1. ZrSi2N4 [I-42d, no. 122]: DFT-PBE crystal density 4.505 g/cc, mean nearest-neighbour distance 1.799 Å, unit-cell edge length a 7.150 Å, unit cell dimension c 5.866 Å, mean nearest-neighbour (NN) distance of zirconium for a coordination number of 4 2.135 Å